{"formula": "Ti₃TaNb₄Ru₈", "sg": "P4mm", "case": "+1% biaxial strain in the (100) plane, other dimensions held", "xc": "PET-OMat-S (machine-learned potential)", "energy relative to the unstrained cell [meV/atom]": 4.624, "mean in-plane stress, positive in tension [GPa]": 4.678}
{"formula": "ordered In₀.₅Ga₀.₅P₀.₅Sb₀.₅", "sg": "P3m1", "case": "+2.4% biaxial strain in the (0001) plane", "xc": "MACE-MPA-0+D3(BJ) (machine-learned potential)", "energy relative to the unstrained cell [meV/atom]": 11.31, "mean in-plane stress, positive in tension [GPa]": 2.658}
{"formula": "ordered Mg₀.₂₅Zn₀.₇₅O", "sg": "Amm2", "case": "-1.6% uniaxial strain along [010]", "xc": "PBEsol", "energy relative to the unstrained cell [meV/atom]": 1.157, "uniaxial stress, positive in tension [GPa]": -1.859}
{"formula": "ordered In₀.₄Ga₀.₆P₀.₆As₀.₄", "sg": "Cm", "case": "-2.25% biaxial strain in the (100) plane", "xc": "PET-OMAD-S+D3(BJ) (machine-learned potential)", "energy relative to the unstrained cell [meV/atom]": 9.827, "mean in-plane stress, positive in tension [GPa]": -3.138}
{"formula": "Ba₂VNbO₆", "sg": "P4/mmm", "case": "-1.5% uniaxial strain along [001]", "xc": "MACE-MPA-0 (machine-learned potential)", "energy relative to the unstrained cell [meV/atom]": 1.407, "uniaxial stress, positive in tension [GPa]": -2.135}
{"formula": "IrCo₃Si₄", "sg": "R3", "case": "-1% biaxial strain in the (0001) plane", "xc": "PBE", "energy relative to the unstrained cell [meV/atom]": 2.939, "mean in-plane stress, positive in tension [GPa]": -3.982}
{"formula": "MnFe₃Pt₂Pd₂", "sg": "Pmmm", "case": "-2.4% uniaxial strain along [100]", "xc": "MACE-MPA-0 (machine-learned potential)", "energy relative to the unstrained cell [meV/atom]": 2.648, "uniaxial stress, positive in tension [GPa]": -2.293}
{"formula": "ordered W₀.₂₅Mo₀.₇₅S₀.₅Te₁.₅", "sg": "Imm2", "case": "-2.25% uniaxial strain along [100], other dimensions held", "xc": "rev-vdW-DF2", "energy relative to the unstrained cell [meV/atom]": 6.160, "uniaxial stress, positive in tension [GPa]": -3.705}
{"formula": "SiO2", "sg": "Cc", "case": "-2.4% uniaxial strain along [010]", "xc": "PBEsol", "energy relative to the unstrained cell [meV/atom]": 1.559, "uniaxial stress, positive in tension [GPa]": -1.024}
{"formula": "CoNiAl", "sg": "P3m1", "case": "-2.25% biaxial strain in the (10-10) plane", "xc": "EAM (force field)", "energy relative to the unstrained cell [meV/atom]": 10.76, "mean in-plane stress, positive in tension [GPa]": -6.709}
{"formula": "B₂NAs", "sg": "P4̄m2", "case": "-0.5% uniaxial strain along [001]", "xc": "PBE", "energy relative to the unstrained cell [meV/atom]": 0.315, "uniaxial stress, positive in tension [GPa]": -1.961}
{"formula": "CuIn₄AuSn₄", "sg": "C2", "case": "+0.75% biaxial strain in the (001) plane", "xc": "PBEsol", "remark": "doubtful", "energy relative to the unstrained cell [meV/atom]": 0.631}
{"formula": "ordered Mg₀.₄Cd₀.₂Zn₀.₄O", "sg": "R3m", "case": "+1% uniaxial strain along [11-20]", "xc": "SevenNet-0+D3(BJ) (machine-learned potential)", "energy relative to the unstrained cell [meV/atom]": 0.360, "uniaxial stress, positive in tension [GPa]": 0.890}
{"formula": "In₅GaN₆", "sg": "P3m1", "case": "-1.5% biaxial strain in the (0001) plane", "xc": "PET-OMat-S (machine-learned potential)", "energy relative to the unstrained cell [meV/atom]": 5.425, "mean in-plane stress, positive in tension [GPa]": -3.826}
{"formula": "B2 RuAl", "sg": "Pm-3m", "case": "+1% biaxial strain in the (001) plane", "xc": "MACE-MPA-0 (machine-learned potential)", "energy relative to the unstrained cell [meV/atom]": 3.352, "mean in-plane stress, positive in tension [GPa]": 3.874}
{"formula": "TlSe-type InGaSe2", "sg": "I4/mcm", "case": "-1.5% biaxial strain in the (100) plane", "xc": "PBE", "energy relative to the unstrained cell [meV/atom]": 2.602, "mean in-plane stress, positive in tension [GPa]": -0.956}